Computed values

Au5Sn [R32, no. 155] (biaxial ε_∥ = -3%, (0001) plane) was studied in HSE06 hybrid DFT, where its average in-plane stress (tensile positive) equals -7.147 GPa.

Within r2SCAN meta-GGA, Li3PSe4 [Pmn2_1, no. 31] (-2.4% (010) biaxial strain, out-of-plane dimension fixed) is found to have an average in-plane stress (tensile positive) of -1.664 GPa.

BaCo2Si [P6_3/mmc, no. 194] (-3.6% (0001) biaxial strain, out-of-plane dimension fixed) was studied in DFT (PBEsol), where its average in-plane stress (tensile positive) equals -9.966 GPa.

Zn7Cu [Fmmm, no. 69] (biaxial ε_∥ = -3%, (010) plane) was studied in DFT (PBEsol), where its average in-plane stress (tensile positive) equals -5.160 GPa.

Within DFT (PBEsol), DyRuNi [Imma, no. 74] (biaxial ε_∥ = -3.6%, (100) plane) is found to have an average in-plane stress (tensile positive) of -6.449 GPa.

Within AM05, HfNi2Al5 [I4/mmm, no. 139] (biaxial ε_∥ = -4.5%, (001) plane) (remark: doubtful) is found to have an average in-plane stress (tensile positive) of -13.63 GPa.

Within r2SCAN meta-GGA, U3ReO12 [Im-3m] (+2.25% biaxial strain in the (110) plane, other dimensions held) is found to have an average in-plane stress (tensile positive) of 7.115 GPa.

Within r2SCAN meta-GGA, TaCo [Pm-3m, no. 221] (biaxial ε_∥ = -1%, (001) plane) (remark: not the ground state) is found to have an average in-plane stress (tensile positive) of -3.359 GPa.

TiOsFeAl [F-43m, no. 216] (biaxial ε_∥ = +2.4%, (001) plane) was studied in r2SCAN meta-GGA, where its average in-plane stress (tensile positive) equals 6.632 GPa.

Within r2SCAN meta-GGA, CoPd2Zn [P4mm] (+1.5% biaxial strain in the (001) plane, other dimensions held) is found to have an average in-plane stress (tensile positive) of 4.929 GPa.

FePt2Zn [P4/mmm, no. 123] (biaxial ε_∥ = -1.2%, (001) plane) was studied in SOGGA, where its average in-plane stress (tensile positive) equals -3.340 GPa.

MgSiO3 [P2_1/c, no. 14] (+3% (100) biaxial strain, out-of-plane dimension fixed) was studied in rigid-ion Morse (force field) (remark: doubtful), where its average in-plane stress (tensile positive) equals 4.178 GPa.

ZrTa2Fe3 [P4/mmm, no. 123] (+2.4% (001) biaxial strain, out-of-plane dimension fixed) was studied in DFT (PBEsol), where its average in-plane stress (tensile positive) equals 10.42 GPa.

Fe2B [I4/mcm, no. 140] (biaxial ε_∥ = +2.4%, (001) plane) was studied in DFT (PBEsol), where its average in-plane stress (tensile positive) equals 12.12 GPa.

Within r2SCAN meta-GGA, cubic perovskite BaTiO3 (biaxial ε_∥ = -2.4%, (001) plane) is found to have an average in-plane stress (tensile positive) of -9.504 GPa.

Ba2ZnAl [Imm2] (-2.25% biaxial strain in the (100) plane) was studied in HSE06 hybrid DFT, where its average in-plane stress (tensile positive) equals -1.411 GPa.

MnPt2Al [Cmmm, no. 65] (biaxial ε_∥ = +3%, (010) plane) was studied in DFT (PBEsol) (remark: not the ground state), where its average in-plane stress (tensile positive) equals 4.881 GPa.

Within DFT (PBEsol), Fe3AlInSi3 [P-1, no. 2] (biaxial ε_∥ = +2%, (001) plane) is found to have an average in-plane stress (tensile positive) of 6.186 GPa.

Within DFT (PBEsol), Cd2Zn4STe2Se3 [Cm, no. 8] (-3% (001) biaxial strain, out-of-plane dimension fixed) is found to have an average in-plane stress (tensile positive) of -4.602 GPa.

Bi3SbS2Te4 [R3m, no. 160] (-3.6% (0001) biaxial strain, out-of-plane dimension fixed) was studied in r2SCAN+D3(BJ), where its average in-plane stress (tensile positive) equals -4.356 GPa.

Within r2SCAN meta-GGA, InBi [P4/nmm, no. 129] (-3.6% (100) biaxial strain, out-of-plane dimension fixed) is found to have an average in-plane stress (tensile positive) of -3.027 GPa.

Within r2SCAN meta-GGA, LiSc2BiO6 [R3, no. 146] (-2.25% (0001) biaxial strain, out-of-plane dimension fixed) is found to have an average in-plane stress (tensile positive) of -8.069 GPa.

Within DFT (PBEsol), In5Ga3Te8 [Pm, no. 6] (biaxial ε_∥ = +1%, (001) plane) is found to have an average in-plane stress (tensile positive) of 0.913 GPa.

In6N4PAs [P3m1, no. 156] (biaxial ε_∥ = -1%, (0001) plane) was studied in DFT (PBEsol), where its average in-plane stress (tensile positive) equals -1.769 GPa.